Sr2SeTe in P4/mmm | N12 | V/N 33.4 Å^3/atom
orthorhombic GeSi3 in Pmmn, No. 59, (001) biaxial strain, ε = -1.5% | GGA-PBEsol | V/N 20.2 Å^3/atom
trigonal SnCd2Zn3Te6 in P3m1, No. 156 | GLLB-SC | conduction-band effective mass 0.76 m0
SrAuIn2Ge in I4mm | r²SCAN | average DOS within approximately ±0.2 eV of the Fermi level 0.232 states/eV per atom